{"compound": "ordered Zn₀.₇₅Hg₀.₂₅Se₀.₅Te₀.₅", "space_group": "Cm", "method": "PET-OMAD-S (machine-learned potential)", "bulk modulus [GPa]": 51}
{"compound": "BaCaPb", "space_group": "Pnma", "method": "HSE06", "calculated bandgap [eV]": 0.6}
{"compound": "FePt₅", "space_group": "P6̄2m", "system": "Zn atom occupying a Fe lattice site, 1 in 6", "method": "r2SCAN", "ΔE_sub [eV]": -0.1}
{"compound": "BeHg₂Te₃(100) surface", "space_group": "Cmc2₁", "system": "13.1 Å film", "method": "HSE06", "E_vac − E_VBM [eV]": 5.4}